When HoScO2Se [P2_1/m] is calculated with r2SCAN, the mean atomic volume is 17 Å^3/atom.
We ran r2SCAN on Zr2In3 [Fdd2] and found that its mean atomic volume is 22 Å^3/atom.
We ran r²SCAN+rVV10 on KPb2YBr8 [P2/m] and found that its mean atomic volume is 36 Å^3/atom.
When La3Mg2Au3In [Amm2] is calculated with r2SCAN, the mean atomic volume is 25 Å^3/atom.
We ran r2SCAN on ScRh2Zn [Fm-3m] and found that its mean atomic volume is 15 Å^3/atom.
We ran r2SCAN on AgMnSe2 [Pm] and found that its mean atomic volume is 22 Å^3/atom.
When C22H24CuN6O10 [P-1] is calculated with r²SCAN+rVV10, the mean atomic volume is 9 Å^3/atom.
When Pt2HfGe [Cmcm] is calculated with r2SCAN, the mean atomic volume is 17 Å^3/atom.
We ran r2SCAN on Li3Pd2Sb [I4_1/amd] and found that its mean atomic volume is 15 Å^3/atom.
When Y4ScSe5 [I4/m] is calculated with r2SCAN, the mean atomic volume is 23 Å^3/atom.
We ran r2SCAN on Fe2Al9 [P2_1/c] and found that its mean atomic volume is 15 Å^3/atom.
We ran r²SCAN+rVV10 on NbVCTe2 [P3m1] and found that its mean atomic volume is 19 Å^3/atom.